{"compound": "AuRhS2", "space_group": "No. 166", "method": "r2SCAN", "elastic constant (C11) [GPa]": 151, "elastic constant (C12) [GPa]": 64.4, "elastic constant (C13) [GPa]": 92.0, "elastic constant (C33) [GPa]": 327, "elastic constant (C44) [GPa]": 20.0, "elastic constant (C14) [GPa]": -2.5}
{"compound": "Cs3RbMn2Br8", "space_group": "No. 164", "method": "HSE06", "theoretical least direct gap [eV]": 4.79}